First-principles data

At the HSE06 level, the point defect Ca$_\text{Y}$ in cubic yttrium(III) oxide in Ia$\bar{3}$ (charge 0, spin 1/2, on the Y site with 6 O at a mean 2.28 Å, about C1 symmetry, nucleus: O with 4 Y at 2.25 to 2.33 Å, 2.84 Å from the atom with the most spin) (remark: a lower, rearranged state exists) shows a smallest-magnitude principal value of the ¹⁷O hyperfine tensor of 2.98 MHz, an intermediate-magnitude principal value of the ¹⁷O hyperfine tensor of 3.06 MHz, a ¹⁷O HFC principal value A$_{ii}$ (greatest in magnitude) of -27.1 MHz and a core correction A$_{1c}$ to the ¹⁷O Fermi-contact hyperfine coupling of 8.53 MHz.